DFT results

Within PBEsol, Ti3Ni2Ga [P4/mmm] (on the lattice of Sc3Ni2Ga) is found to have a (ρλ)_avg over directions of 10.38 10⁻¹⁶ Ω m², a resistivity–mean free path product in the basal plane of 9.487 10⁻¹⁶ Ω m² and a c-axis resistivity scaling figure of merit (ρ_0λ) of 12.78 10⁻¹⁶ Ω m².